First-principles data

With hybrid DFT (HSE06), we obtain for CsK₂RbAu₂P₂ [Pm] a lattice constant a of 6.326 Å, a lattice constant b of 6.495 Å, a lattice constant c of 6.425 Å, a density of 4.960 g/cm³, a mean distance to the nearest neighbour of 2.917 Å and a β of the conventional cell of 107.4 °.